First-principles data

| Formula | System | Theory | Remark | Result |
|---|---|---|---|---|
| (101) surface of α-cristobalite SiO2 with 4.9 Q³ silanols per nm² | reaction Ga-O-H* + GaMe3 → Ga-O-GaMe2* + CH4 (next cycle's ligand exchange; following O-H* + GaMe3 → O-GaMe2* + CH4 and then O-GaMe2* + H2O → O-GaMe(OH)* + CH4 and then O-GaMe(OH)* + H2O → O-Ga(OH)2* + CH4; the grafted Ga is bonded to one O and one OH of the surface), A_cell = 1.63 nm² | r2SCAN+rVV10 | this method missed its lab check on barriers; a higher saddle may lie on the way; a lower path may exist; the starting surface has a lower form | barrier height ΔE‡ referenced to the adsorbed reactant state 1.03 eV; transition-state energy relative to the separated reactants 0.05 eV; E(TS) − E(adsorbed products) 1.48 eV |
| clean Si(001) 2×1 | reaction Si4H10(g) → Si2H5* + Si2H5* (dissociative adsorption; the two halves go to the two atoms of one dimer) at whichever two nearby dimer atoms give the lowest path (bare Si and bare Si), in-plane supercell area 2.36 nm² | RPBE//r2SCAN+rVV10 | r2SCAN+rVV10 missed its lab check on barriers | forward reaction barrier from the adsorbed state 0.46 eV; transition-state energy relative to the separated reactants 0.63 eV; reverse activation barrier Ea(rev) 2.12 eV; energetic span δE, max(Ej − Ei) with state j after state i 0.63 eV |